formula & space group & functional & remark & energy relative to the composition-weighted average of YCuO2 and LaCuO2 in their R-3m forms [meV per atom] \\
\hline
Cu3YLa2O6 & C2/m & SOGGA & doubtful: it includes the strain energy of another functional's geometry & 7.361 \\